| Compound | Space group | Case | Functional | Result |
|---|---|---|---|---|
| rhombohedral Mo2N3V | R32 | - | HSE06 hybrid DFT | D(E) averaged from about 0.2 eV below to about 0.2 eV above EF 0.394 states/eV per atom; G_Hill 232.9 GPa; E_VRH 583.6 GPa; elastic tensor component C11 701.3 GPa; elastic tensor component C12 195.2 GPa; elastic tensor component C13 225.3 GPa |
| tetragonal F6InNaRb2 | I4/m | +2.4% biaxial strain in the (110) plane | HSE06 hybrid DFT | theoretical direct gap Eg,dir 7.630 eV |